Within r2SCAN+rVV10, Bi4SeS5 [#166] is found to have a net magnetization of 0.00 Bohr magnetons per atom.
Bi2GaIn(102) [#122] was studied in r²SCAN (remark: on (102), N next to Ga, H to Bi), where its dissociation barrier of adsorbed NH3 (r2SCAN) equals 1.83 eV, its r²SCAN barrier height Eb for dissociative chemisorption of gaseous NH3 equals 0.95 eV, its r2SCAN dissociative adsorption energy of NH3 (adjacent fragments) equals 0.44 eV and its r2SCAN TS energy for NH3 dissociation relative to the gas-phase molecule and clean surface equals 0.953 eV.
Within HSE, ZrSe2S [P21/m] is found to have a computed minimum direct band gap of 1.39 eV.
Within RPBE, GaNaTe2(100) [#140] (remark: relaxed again to a volume 11% larger than its try's) is found to have a DFT (RPBE) adsorption energy for C* of 4.43 eV.
Within HSE06 with spin-orbit coupling where it matters, averaged at 300 K, over all directions, Ga5As3Te3 [#8] (carriers: holes) is found to have an average effective mass of holes with the HSE06 hybrid functional of 0.29 m₀.
Within r²SCAN, Al3Ga2CuEr3(11-21) [#189] is found to have a surface energy σ of 1.35 J/m2.
BiCeSrBaO6 [#2] was studied in r²SCAN, where its net magnetization equals 0.00 Bohr magnetons per atom.
A neutral bismuth-site vacancy in Bi8Se3 [#166] (Bi-rich) was studied in r2SCAN+rVV10, where its ΔEf equals 0.47 eV.